Calculated properties

At the PBEsol level, Al1 O4 V1 (space group P3<sub>1</sub>21) shows a net spin moment of 0.0 μB/atom. According to vdW-DF3-opt2, S3 Se3 Ta2 (space group Pm) has a net spin moment of 0.0 μB/atom. According to r²SCAN, CaSn2 (space group Cmcm) has a net spin moment of 0.0 μB/atom. According to r²SCAN, Be2ThB2O7 (space group Pnma) has a net spin moment of 0.0 μB/atom. According to r2SCAN+rVV10, Cs2 Hg1 S1 (space group R3m) has a net spin moment of 0.0 μB/atom. According to r2SCAN+rVV10, HgBi4P2 (space group C2/m) has a net spin moment of 0.0 μB/atom. At the r²SCAN level, Li4 O5 W1 (space group I4) shows a net spin moment of 0.0 μB/atom. At the r2SCAN+rVV10 level, Rh1 Ru1 Sb2 (space group Pmc2<sub>1</sub>) shows a net spin moment of 0.0 μB/atom.